DFT results

Crystal	Symmetry	System	Method	Remark	Surface energy σ [J/m^2]
LaRuPdSi2	I-4m2	(100) surface plane, 6.2 Å thick film	PET-MAD-S 1.6 (machine-learned potential)	-	1.70
Ca2MgRh3	P6_3/mmc	(10-10) surface plane, 14.2 Å thick film	HSE06	doubtful: it includes the strain energy of another functional's geometry	1.18
Sc3Ir2Zn	P4/mmm	(101) surface plane, 12.1 Å thick film	MACE-MPA-0 (machine-learned potential)	-	1.76
PtCu2Al	F-43m	(110) surface, 8.4 Å film	HSE12s	doubtful: it includes the strain energy of another functional's geometry	1.42
Ti2RhN	R-3m	(11-20) surface plane, 7.3 Å thick film	HISS	doubtful: it includes the strain energy of another functional's geometry	2.44
MgNiO3	Pnma	(001) surface plane, 7.3 Å thick film	PBEsol	-	1.47
Pb2O3	P21/c	(001) surface, 3.6 Å film	r2SCAN+rVV10	-	0.84
YPd6Zn5	Cmmm	(010) surface, 18.5 Å film	r2SCAN	-	1.50
Sc4SbTe3	I4/mmm	(100) surface plane, 14.5 Å thick film	HSE06	doubtful: it includes the strain energy of another functional's geometry	0.35
Hf6ZrTi2	P6/mmm	(10-10) surface plane, 16.8 Å thick film	vdW-DF3-opt2	doubtful: it includes the strain energy of another functional's geometry	2.20
Sc2PdAg	P4/mmm	(110) surface plane, 14.1 Å thick film	PET-MAD-S 1.6 (machine-learned potential)	-	1.27
Ba4Sr3Ca2	C2/m	(110) surface plane, 12.5 Å thick film	HSE06	doubtful: it includes the strain energy of another functional's geometry	0.35
Ti6In2N	P-3m1	(10-10) surface plane, 5.1 Å thick film	PET-OMat-S (machine-learned potential)	-	1.44
V7Mo2	C2/m	(100) surface plane, 4.5 Å thick film	HSE06	doubtful: it includes the strain energy of another functional's geometry	3.02
RhPt4Al5	P4/m	(110) surface, 4.8 Å film	MACE-MPA-0 (machine-learned potential)	-	1.70
K5H3F2	C2/m	(110) surface plane, 14.6 Å thick film	LDA	doubtful: it includes the strain energy of another functional's geometry	0.48
Sr2AgGa	P4/mmm	(110) surface plane, 13.5 Å thick film	AM05	doubtful: it includes the strain energy of another functional's geometry	0.64
ThPtAl	P-62m	(10-10) surface plane, 12.5 Å thick film	PET-OMat-S (machine-learned potential)	-	1.32
CsRhSe2	R3m	(11-20) surface, 3.9 Å film	MS-PBEl	doubtful: it includes the strain energy of another functional's geometry	0.25
BaIrP	Cmce	(001) surface plane, 3.8 Å thick film	HSE06	doubtful: it includes the strain energy of another functional's geometry	1.16
Ag2Cu2In	R-3m	(10-11) surface plane, 7.5 Å thick film	r2SCAN+D3(BJ)-ATM	doubtful: it includes the strain energy of another functional's geometry	0.80
Hf2ZrNbN3	R3m	(11-20) surface plane, 7.9 Å thick film	HSE06	doubtful: it includes the strain energy of another functional's geometry	2.33
osmium disilicide	Cmce	(001) surface plane, 10.3 Å thick film	TM	doubtful: it includes the strain energy of another functional's geometry	2.48
MgPt2Al	P4/mmm	(110) surface plane, 8.2 Å thick film	optB88-vdW	doubtful: it includes the strain energy of another functional's geometry	1.54